[r2SCAN] InGaZnO₄ in the amorphous phase, Ga atom (bonded to 4 O; 2.99 Å from the defect) at interstitial H (charge +1; as a hydroxyl; nearest metals Ga at 2.4 Å, Zn at 2.5 Å, Zn at 2.7 Å, Zn at 2.8 Å and Ga at 2.9 Å) (remark: not checked against measurements; a learned potential made the glass; includes a lasting rearrangement of the glass; without the cell's charged background, about 0.2 eV higher per unit of positive charge; with the core hole its sign may differ): initial-state Ga 1s binding-energy shift (relative to its element's mean in the defect-free film) = -0.07 eV, initial-state Ga 1s binding-energy shift (relative to the same atom without the defect) = -0.01 eV